[r2SCAN] Ti4SiN3 (space group P63/mmc), at 300 K (remark: metallic, and in good metals electrons carry most of the heat; the lattice part leaves out scattering by electrons, so may be too high): electronic thermal conductivity κ_e at 300 K estimated using the Wiedemann-Franz law = 20 W m⁻¹ K⁻¹, phonon thermal conductivity = 15 W m⁻¹ K⁻¹, isotopically pure κ_ph = 15 W m⁻¹ K⁻¹, lattice thermal conductivity of a polycrystal with 100 nm grains = 9.5 W m⁻¹ K⁻¹, phononic thermal diffusivity = 5.0 mm²/s, heat capacity at constant volume (C_v) = 2.90 MJ/(m³ K), heat-capacity-weighted mean anharmonic linewidth relative to frequency (%) = 1.2
[r2SCAN+rVV10] orthorhombic Rb2AgVS4 (space group Fddd, No. 70), calculated at 300 K: median mean free path of heat-carrying phonons = 4.6 nm, median speed of heat-carrying phonons = 1.5 km/s, median phonon scattering time for heat-carrying modes = 3.2 ps
[PBEsol] tetragonal Co4Ni (space group I4/m, No. 87): ħω_p (majority spin) = 5.2 eV, density of states at the Fermi energy in the majority spin channel = 0.15 per eV per atom, λ (majority spin) = 0.063, spin-resolved λ_tr for the majority channel = 0.06, ħω_p (minority spin) = 3.2 eV, minority-spin density of states at the Fermi level = 0.95 per eV per atom
[r2SCAN] Rb2WO4 (space group C2/m): square root of the a-axis mean-square displacement of O at 298 K = 0.161 Å, r.m.s. amplitude of vibration of oxygen parallel to the b axis at 298 K = 0.187 Å, r.m.s. amplitude of thermal vibration of O along the c-axis at T = 298 K = 0.161 Å
[r2SCAN+rVV10] tetragonal CuCd2GaSe4 (space group I-42m, No. 121): Cu-projected ⟨ω_ph⟩ = 112 cm^-1, Cd-projected ⟨ω_ph⟩ = 102 cm^-1, Ga-projected ⟨ω_ph⟩ = 172 cm^-1, Se-projected ⟨ω_ph⟩ = 156 cm^-1
[r2SCAN] tetragonal Tl2PdF5 (space group P4/mmm, No. 123) (remark: has imaginary modes): largest imaginary phonon frequency = -9 cm^-1, highest phonon frequency ω_max = 560 cm^-1, highest Γ-point LO phonon wavenumber = 555 cm^-1
[r2SCAN] orthorhombic YCoSi2 (space group Cmcm, No. 63): Drude plasma frequency in the a direction = 5.0 eV, b-axis plasma energy = 2.8 eV, c-axis plasma frequency = 5.8 eV
[r2SCAN+rVV10] tetragonal Ag2MgSnSe4 (space group I-42m, No. 121): V/N = 27.0 Å^3/atom
[r2SCAN+rVV10] monoclinic Ba2SrGa2As4 (space group C2/m, No. 12), calculated at 600 K: phonon thermal conductivity = 0.96 W m⁻¹ K⁻¹, isotopically pure κ_ph = 0.97 W m⁻¹ K⁻¹, lattice thermal conductivity of a polycrystal with 100 nm grains = 0.83 W m⁻¹ K⁻¹, phononic thermal diffusivity = 0.66 mm²/s, heat capacity at constant volume (C_v) = 1.47 MJ/(m³ K), heat-capacity-weighted mean anharmonic linewidth relative to frequency (%) = 4.2
[r2SCAN+rVV10] tetragonal CuIn5Se8 (space group P-42m, No. 111), calculated at 600 K: phonon frequency at which cumulative κ_lat reaches 50% of the total = 29 cm^-1, phonon frequency at which cumulative κ_lat reaches 90% of the total = 61 cm^-1
[r2SCAN+rVV10] Cd8Te7Se (space group F-43m): mean CLTE (100 K) = 2.2 ×10⁻⁶ K⁻¹, mean CLTE (200 K) = 4.2 ×10⁻⁶ K⁻¹, mean CLTE (300 K) = 4.6 ×10⁻⁶ K⁻¹, mean CLTE (400 K) = 4.8 ×10⁻⁶ K⁻¹, mean CLTE (500 K) = 4.8 ×10⁻⁶ K⁻¹, mean CLTE (700 K) = 4.9 ×10⁻⁶ K⁻¹
[r2SCAN+U] tetragonal manganese(II) hexafluoroarsenate (space group I-42d, No. 122): vibrational contribution to the free energy at 50 K = 62 meV/atom, vibrational contribution to the free energy at 100 K = 59 meV/atom, vibrational contribution to the free energy at 200 K = 46 meV/atom, vibrational contribution to the free energy at 298 K = 26 meV/atom, vibrational contribution to the free energy at 600 K = -74 meV/atom, vibrational contribution to the free energy at 1000 K = -262 meV/atom
[r2SCAN] ilmenite-type magnesium metastannate (space group R-3, No. 148), calculated at 300 K: phonon thermal conductivity = 14 W m⁻¹ K⁻¹, isotopically pure κ_ph = 14 W m⁻¹ K⁻¹, lattice thermal conductivity of a polycrystal with 100 nm grains = 7.0 W m⁻¹ K⁻¹, phononic thermal diffusivity = 5.0 mm²/s, heat capacity at constant volume (C_v) = 2.74 MJ/(m³ K), heat-capacity-weighted mean anharmonic linewidth relative to frequency (%) = 1.2; vs measured: MgSnO3 (phase not stated): thermal conductivity = 0.0761 W/(cm K) (317.3 K, bulk density 5.18 g/cm3, water absorption 0.26%)
[HSE06+SOC] orthorhombic Cu2CdSiTe2S2 (space group Fmm2, No. 42), holes: S at carrier concentration 1e+18 cm⁻³ and T = 300 K = 504 uV/K, S at carrier concentration 1e+19 cm⁻³ and T = 300 K = 313 uV/K, S at carrier concentration 1e+20 cm⁻³ and T = 300 K = 162 uV/K, S at carrier concentration 1e+21 cm⁻³ and T = 300 K = 67 uV/K
[HSE06+SOC] ZnPt3O6 (space group Cmmm), electrons: (S²σ/τ)_max at T = 300 K = 17 ×10¹⁰ W/(m K² s), (S²σ/τ)_max at T = 600 K = 39 ×10¹⁰ W/(m K² s), (S²σ/τ)_max at T = 900 K = 54 ×10¹⁰ W/(m K² s)
[r2SCAN+SOC] monoclinic SrCaGaGeN (space group P2_1/m, No. 11) (remark: The undoped crystal's own electrons and holes change the coefficient by 10 μV/K or more up to 10¹⁸ per cm³ at 300 K, up to 10¹⁹ at 600 K and up to 10²⁰ at 900 K, and the second set's often at heavier doping and lower temperature too. Those values hang on the gap, and on giving electrons and holes the same relaxation time. r2SCAN usually makes a gap too narrow. HSE06 gives these bands a gap of 0.49 eV): intrinsic conductivity normalised by the relaxation time τ at 300 K = 0.092 ×10¹⁸ per Ω m s, intrinsic conductivity normalised by the relaxation time τ at 600 K = 1.5 ×10¹⁸ per Ω m s, intrinsic conductivity normalised by the relaxation time τ at 900 K = 4.8 ×10¹⁸ per Ω m s